| formula | space group | method | remark | result |
|---|---|---|---|---|
| S₄SnW | P-6m2 | r²SCAN+D3(BJ) | - | atomic volume 20 Å³ per atom |
| As₂Zr | Pnma | PBE | doubtful: it includes the strain energy of another functional's geometry | formation energy from the elements -0.8 eV/atom |